Simulation summary

Gd₂K₂Sb₂Se₉ (space group C2/m, #12) / r2SCAN+rVV10 / largest site-resolved magnetic moment: 7.00 μ_B / magnetization: 0.00 T / min(E_non-FM) − E_FM: -1 meV per magnetic atom
GaHg₂AgTe₄ (space group I-42m, #121) / r2SCAN meta-GGA (remark: without spin-orbit coupling) / calculated bandgap: 0.1 eV